According to harmonic transition-state theory on r2SCAN+rVV10//rev-vdW-DF2, the reaction Mo(CH2CHCH2)(Cp)* → Mo(CH2CHCH2)* + (Cp)* on Mo(110) (remark: the same calculation in rev-vdW-DF2 missed its lab check on barriers; close to its periodic image, so may depend on the cell's size; DFT didn't follow the whole path) has a log10 of the forward rate constant in s⁻¹ (200 °C) of 2.4, a log10 of the forward rate constant in s⁻¹ (300 °C) of 4.1, a log10 of the forward rate constant in s⁻¹ (400 °C) of 5.4 and a log10 of the backward rate constant in s⁻¹ (300 °C, per site at unit coverages) of 2.9.